Task: estimate the GGA-PBEsol result for K2PtO2 in Cmc21.
Answer: frequency of the lowest Γ-point optical mode (negative values denote imaginary frequencies) 14.99 cm-1, direction-averaged optical dielectric constant 4.256 and orientationally averaged refractive index in the long-wavelength limit 2.063

Q: What does r²SCAN give for VWIrCu in Pmmm?
A: The ρ(300 K) is 15.5 micro-ohm cm.

Task: estimate the GGA-PBEsol result for ScNbO4 (scandium orthoniobate) in Pnc2.
Answer: isotropic shear modulus μ (Hill approximation) 65.88 GPa, E_VRH 174.4 GPa, Poisson's ratio (Hill) 0.324, polycrystalline longitudinal sound velocity 7.224 km s⁻¹ and aggregate shear-wave velocity VS 3.689 km s⁻¹

Q: What does HSE give for BaPdLiIn in R3m?
A: The calculated electronic band gap is 0.00 eV.